At the r²SCAN+SOC level, Ag<sub>3</sub>Pt [P6<sub>3</sub>/mmc, #194] (P63/mmc starting geometry) shows an E<sub>form</sub> of 0.1 eV/atom. At the r²SCAN level, IrTe<sub>3</sub>Y<sub>4</sub> [Cmmm, #65] shows an E<sub>form</sub> of -1.4 eV/atom. According to GGA-PBEsol, ReFe2Si3 [Cmmm] has an E<sub>form</sub> of -0.2 eV/atom. At the HSE level, WHfSSe2Te [P3m1] (remark: doubtful: it includes the strain energy of another functional's geometry) shows an E<sub>form</sub> of -0.8 eV/atom. At the SG4 level, Mg<sub>2</sub>SnTe<sub>4</sub> [I-42m, #121] shows an E<sub>form</sub> of -0.4 eV/atom. At the r²SCAN level, Mo<sub>3</sub>NbTa<sub>2</sub> [I4/mmm, #139] (I4/mmm chemical order, 67% hetero-pairs) shows an E<sub>form</sub> of -0.2 eV/atom. According to SevenNet-l3i5 (machine-learned potential), CdGeP<sub>2</sub> [P-4m2, #115] has an E<sub>form</sub> of -0.1 eV/atom. Measurements on CdGeP2 (I-42d) find a formation enthalpy of -97.2 kJ/mol, or -0.252 eV/atom. At the r²SCAN level, Ga<sub>2</sub>N<sub>4</sub>ScY [R3m, #160] shows an E<sub>form</sub> of -1.1 eV/atom.